According to r²SCAN, La3Ni2Ge2P (R-3m) (remark: the magnetic order is undecided) has a magnetic moment of 0.06 Bohr magnetons per atom.
According to r²SCAN, Mo2Ru5BeB2 (P4/mbm) has a magnetic moment of 0.00 Bohr magnetons per atom.
According to r²SCAN+rVV10, wolframite-type scandium niobate has a magnetic moment of 0.00 Bohr magnetons per atom.
At the r²SCAN+D4 level, SbSI (antimony sulfide iodide) (P3m1) shows a magnetic moment of 0.00 Bohr magnetons per atom.
According to r²SCAN+rVV10, KH2Cl3 (Pmmn) has a magnetic moment of 0.00 Bohr magnetons per atom.
At the r²SCAN+rVV10 level, NaBa4Sb3O (I4/mcm) shows a magnetic moment of 0.00 Bohr magnetons per atom.
At the r²SCAN level, Ba3Ga3Si2AsO14 (P321) shows a magnetic moment of 0.00 Bohr magnetons per atom.
According to r²SCAN, Ba2MgOsO6 (Fm-3m) has a magnetic moment of 0.20 Bohr magnetons per atom.
According to r²SCAN+rVV10, NaYCl4 (P2/c) has a magnetic moment of 0.00 Bohr magnetons per atom.
According to r²SCAN, CaThNb2O8 (C2) has a magnetic moment of 0.00 Bohr magnetons per atom.
At the r²SCAN level, VAuBe4 (P-3m1) shows a magnetic moment of 0.00 Bohr magnetons per atom.
At the r²SCAN level, Bi2ZnTiO6 (bismuth zinc titanate) (I4mm) shows a magnetic moment of 0.00 Bohr magnetons per atom.